Calculated properties

| formula | symmetry | functional | result | measured |
|---|---|---|---|---|
| Mg₂Ru₂Ge | I4/mmm | DFT-r2SCAN | calculated E_gap 0.0 eV | - |
| fcc Ga | - | DFT-r2SCAN | density 6.45 g/cm3; density of states at the Fermi level 0.38 per eV per atom | Ga (complex, Cmce): density = 5.91 g/cm³ (298 K) |
| Tl₃PO₄ | P6₃ | G0W0 with spin-orbit coupling | calculated E_gap 4.0 eV | - |
| Ca₃Pd₄Ge₄ | I4̄3m | DFT-r2SCAN | density 6.10 g/cm3; E_coh 4.17 eV per atom; density of states at the Fermi level 0.466 per eV per atom | - |
| Li₂MgPt | F4̄3m | DFT-r2SCAN | solar-weighted absorptance of a planar surface 28 %; localised surface plasmon Q factor (−ε1/ε2) for 633 nm light 0.90; 633 nm reflectivity 70 %; luminous transmittance in daylight (10 nm film) 36 %; variation of reflectance R with polarisation at 633 nm 0 points; ratio of the second-largest to the largest principal plasma energy 1 | - |
| Tl2PdAs2Se6 | P-3 | r²SCAN+rVV10 | calculated E_gap 0.2 eV | - |
| ScTiN2 | I41/amd | r²SCAN, for the best-conducting or the mean polarisation | energy of the first plasmon for the polarisation of highest conductivity or averaged over polarisations 1.93 eV | - |
| Ge₂ICl₃ | Pm | r²SCAN+rVV10 | calculated Kane energy EP of the lowest direct interband transition 1.16 eV | - |